First-principles data

ordered CdTe₀.₂₅Se₀.₇₅ (P-43m), using the Hg₄TeSe₃ cell parameters
functional: HSE06
calculated smallest direct gap: 1.400 eV